KPb2 (P6_3/mmc, No. 194) was studied in r2SCAN, where its colour CIELAB (L*) equals 85, its colour CIELAB (a*) equals 0.00, its colour CIELAB (b*) equals 8 and its colour CIELAB (C*) equals 8.

Fe3Rh2Ir6 (P-1, No. 2) was studied in r2SCAN, where its electrons per atom (filled shells, Fe 3d) equals 6.5, its band centre from the Fermi level (filled shells, Fe 3d) equals -3.55 eV, its electrons per atom (filled shells, Rh 4d) equals 8.2, its band centre from the Fermi level (filled shells, Rh 4d) equals -3.15 eV, its electrons per atom (filled shells, Ir 5d) equals 7.9 and its band centre from the Fermi level (filled shells, Ir 5d) equals -3.68 eV.

Li6NBr3 (Ibca, No. 73) was studied in HSE06, where its calculated least direct gap equals 3.49 eV and its calculated band gap with spin-orbit coupling equals 3.48 eV.

Within r2SCAN+U+rVV10, Rb2TlVCl6 (P21/m) is found to have a band centre from the valence band top (filled shells, V 3d) of -1.76 eV, an electrons per atom (filled shells, Cl 3p) of 5.6 and a band centre from the valence band top (filled shells, Cl 3p) of -2.16 eV.

Ca2Ge(PO4)2·2H2O (P-1, No. 2) was studied in r2SCAN, where its volume equals 11 Å³ per atom.

Tl2CaPaTe4 (P2/m, No. 10) was studied in r2SCAN+rVV10, where its mean Bader basin volume (Tl) equals 32.3 Å³, its mean Bader basin volume (Ca) equals 14.8 Å³, its mean Bader basin volume (Pa) equals 23.6 Å³ and its mean Bader basin volume (Te) equals 44.3 Å³.

Within r2SCAN+U shifted to the HSE06 gap, Li3CuFe2O6 (C2/m) is found to have a refractive index at 589 nm (at 38° from c) of 2.35, a refractive index at 589 nm (along b) of 2.57 and a refractive index at 589 nm (at 52° from a) of 2.57.

Hf2Ni2Si3 (Cmcm, No. 63) was studied in r2SCAN, where its states at the Fermi level equals 0.36 per eV per atom.

Within HSE06, TlCdAlF6 (Imma, No. 74) is found to have a calculated band gap of 6.0 eV.

BaCoAl4 (Pmma) was studied in r2SCAN, where its elastic constant (C44) equals 46.5 GPa, its elastic constant (C55) equals 30.0 GPa and its elastic constant (C66) equals 70.9 GPa.

Within r2SCAN+SOC, C13H8CuF3N2Se (C2/m, No. 12) is found to have a valence spin splitting of 0.00 meV, a valence spin splitting coefficient α of 0.00 eV Å, a conduction spin splitting of 0.00 meV and a conduction spin splitting coefficient α of 0.00 eV Å.

TiRhIn (P4/mmm, No. 123) was studied in r2SCAN, where its bulk modulus equals 140 GPa.

Within r2SCAN, BaPdGaAl (R3m) is found to have a site moments (Ba) of 0.12 μB, a site moments (Pd) of 0.06 μB, a site moments (Ga) of 0.03 μB and a site moments (Al) of 0.05 μB.

Within r2SCAN, Y2Pt3CuGa4 (P-4m2, No. 115) is found to have a bulk modulus of 131 GPa.

Ni3Au2Ga2 (R-3m, No. 166) was studied in r2SCAN, where its nearest neighbours (Ni–Ga) equals 2.37 Å and its nearest neighbours (Ni–Au) equals 2.62 Å.

Within r2SCAN, Ba2LuAuO6 (Fm-3m, No. 225) is found to have a nearest neighbours (Au–O) of 2.00 Å, a nearest neighbours (Lu–O) of 2.16 Å and a nearest neighbours (Ba–O) of 2.94 Å.

Within r2SCAN+rVV10, K3Sr2NpS6 (C2/m, No. 12) is found to have an electron mass (along a) of 2.0 m_e.

Within r2SCAN, Pt2SnSi (Pmmn, No. 59) is found to have a volume of 18 Å³ per atom.

Within HSE06, KTiF4 (Pnma) is found to have a calculated band gap of 3.5 eV.

Ba3As2S7 (C2/c, No. 15) was studied in r2SCAN+rVV10, where its distance to the next valence band equals 0.00 eV.

Within r2SCAN+rVV10, C10H10N8 (P2_1/c, No. 14) is found to have an elastic constant (C44) of 16.6 GPa, an elastic constant (C55) of 11.3 GPa, an elastic constant (C66) of 9.8 GPa, an elastic constant (C15) of 2.3 GPa, an elastic constant (C25) of 4.5 GPa and an elastic constant (C35) of 9.7 GPa.

Ba3Sc4O9 (R-3m, No. 166) was studied in r2SCAN, where its electrons per atom (filled shells, Ba 5p) equals 5.9, its band centre from the valence band top (filled shells, Ba 5p) equals -10.90 eV, its electrons per atom (filled shells, Sc 3d) equals 1.3, its band centre from the valence band top (filled shells, Sc 3d) equals -2.20 eV, its electrons per atom (filled shells, O 2p) equals 5.1 and its band centre from the valence band top (filled shells, O 2p) equals -1.63 eV.

BaCdSn2F8 (P2/m, No. 10) was studied in r2SCAN+SOC, where its r2SCAN gap with the coupling equals 3.17 eV.

Within r2SCAN, Y3NiAl3Sn2 (P-62m, No. 189) is found to have a states at Fermi level with spin-orbit coupling of 0.53 per eV per atom.